- MnAs2O6 (P-31m), spins parallel: LDA (VWN)+U calculated band gap 1.30 eV
- YAgSSe (P2_1), at 6 gigapascals: HSE06 calculated band gap 1.84 eV
- VPt2S2Se4 (P-3m1), (0001)-layered antiferromagnetic order: r2SCAN+D3(BJ) atomic volume 19.9 Å^3/atom
- In4AlSb4As (I-4m2): r2SCAN (remark: doubtful: the gap is so narrow that the bands may be inverted) electron effective mass 0.02 m₀
- SrPdBi2O6 (R3): LDA hole eff. mass (directional harmonic avg.) 1.988 m₀
- GdCoPb5 (P4/mmm), same cell size and shape as GdCoIn5: LDA+U magnetic moment per atom 1.04 Bohr magnetons per atom
- CuClI (P-1): OFR2 (remark: doubtful: it includes the strain energy of another functional's geometry) enthalpy of formation -0.48 eV/atom
- IrCo5 (C2/m): SevenNet-l3i5 (machine-learned potential) atomic volume 11.6 Å^3/atom
- Li2InBS4 (Ama2): r2SCAN electron effective mass 0.23 m₀
- Cd6TiO8 (Fm-3m): GLLB-SC (remark: doubtful: the differences between the cells may be largely numerical noise or rounding) hole eff. mass (directional harmonic avg.) 1.065 m₀
- Ag4Al3 (I4mm): r2SCAN (remark: doubtful) density of states N(E) averaged over approximately EF ± 0.2 eV 0.378 states/eV per atom
- NaGdRuH6 (F-43m): r2SCAN largest local magnetic moment (spin contribution) 6.793 Bohr magnetons